First-principles data

Crystal & System & Functional & Remark & Result \\
\hline
COOH adsorbed on Ir(111) precovered with 1.9 (Cp) per nm² & 1.61 nm² cell & rev-vdW-DF2 & the layer has a lower arrangement that the search missed & shortest O–Ir bond length between adsorbate and surface 2.23 angstrom; shortest C–Ir bond length between adsorbate and surface 1.98 angstrom; maximum O–C bond distance in the adsorbate 1.35 angstrom; adsorbate O–H bond length 0.98 angstrom \\
O2 adsorbate on a clean IrO2(110) substrate & not dissociated, surface concentration 0.83E14 cm-2 & RPBE & the thin slab distorts & shortest bond from adsorbate O to surface Ir 2.01 angstrom \\